Computed values

compound & case & functional & remark & net spin on all the N atoms [electrons] & net spin on all the O atoms [electrons] & net spin on all the Si atoms [electrons] \\
\hline
β-Si$_{3}$N$_{4}$ & oxygen at an interstitial site adjacent to a vacancy on the silicon sublattice, -3 charge state, S = 1/2, symmetry close to Cs & r2SCAN on HSE06 geometries & - & 0.39 & 0.57 & 0.04 \\
sinoite (Si$_{2}$N$_{2}$O) & nitrogen antisite on the oxygen site, charge state +1, S = 1, approximately Cs symmetry & r2SCAN on HSE06 geometries & HSE06, which gave the structure, may spread the hole too far & 1.98 & 0.05 & -0.03 \\